First-principles data

When a Ga atom (bonded to 5 O; 3.12 Å from the defect) at interstitial H (charge +1; as a hydroxyl; nearest metals Ga at 2.4 Å, Ga at 2.4 Å, Zn at 2.6 Å, Zn at 2.7 Å and In at 2.8 Å) in amorphous In-Ga-Zn oxide (In:Ga:Zn = 1:2:1) is calculated with r2SCAN (remark: such values missed their lab check; a learned potential made the glass; the sign means little, as η is near 1), the ⁷¹Ga quadrupolar coupling constant C_Q is 9.2 MHz and the quadrupolar asymmetry is 0.91.